First-principles data

Formula, Functional, ΔH_r(T = 298 K) [kJ mol⁻¹], Gibbs free energy of reaction at 100 °C and 1 bar [kJ mol⁻¹], Gibbs free energy of reaction at 200 °C and 1 bar [kJ mol⁻¹], Gibbs free energy of reaction at 300 °C and 1 bar [kJ mol⁻¹], Gibbs free energy of reaction at 400 °C and 1 bar [kJ mol⁻¹]
the gas-phase abstraction InF3 + CH3 → InF2 + CH3F, ωB97M-V//ωB97X-D3(BJ), -40.4, -43.9, -44.3, -44.5, -44.4